DFT results

Compound & System & Method & Remark & Result \\
\hline
Al in place of Si at the interface of Ti5Si3(0001) on Si(111) & 1.95×10¹⁴ per cm² & DFT-r2SCAN & another sort of site lies lower; the contact is strongly strained; an idealized interface; this method failed its lab check & relative energy (Si site in bulk-like Ti5Si3 vs. main interface site) 1.31 eV \\
Sb(01-12)/monolayer Sb2Te3 & - & r²SCAN+rVV10 & - & unrelaxed separation energy per unit area 0.364 J/m^2; WF of the contact 4.228 eV; vacuum-level shift ΔE_vac upon sheet adsorption 0.066 eV \\
ErH2 deposited on Si(100) & - & r²SCAN with HSE06 band edges & this method failed its lab check; 4f levels left out & n-type SBH 0.01 eV; p-type SBH 1.11 eV \\
Pnma CaZrO3(100) on Fd-3m La2Zr2O7(110) & - & r²SCAN+rVV10 with HSE06 band edges & - & barrier height for holes going from CaZrO3 to La2Zr2O7 -0.64 eV; barrier height for electrons going from La2Zr2O7 to CaZrO3 -0.55 eV \\
SmSI(0001) [R-3m] grown on Ca3Ti2O7(100) [Cmc2_1] & - & r²SCAN+rVV10 with HSE06 band edges & 4f levels left out & barrier height for holes going from SmSI to Ca3Ti2O7 -1.12 eV; barrier height for electrons going from Ca3Ti2O7 to SmSI -1.98 eV \\
Re(0001) [P6_3/mmc]/AlInN2(010) [Pmc2_1] [wurtzite (10-10)] & - & r²SCAN+rVV10 with HSE06 band edges & this method failed a lab check: a barrier's change between two metals on one substrate & n-type SBH 0.40 eV; p-type SBH 2.11 eV \\
RuAs2(001) [Pnnm] grown on SrTa4O11(10-12) [P6_322] & - & r²SCAN+rVV10 with HSE06 band edges & - & barrier height for holes going from RuAs2 to SrTa4O11 2.83 eV; barrier height for electrons going from SrTa4O11 to RuAs2 -1.09 eV \\
ZrSiS(001) [P4/nmm]/GeSe(001) [Pnma] interface & - & r²SCAN+rVV10 & - & minimum distance across the interface d_min 2.84 Å; interface dipole (ID) 0.51 eV \\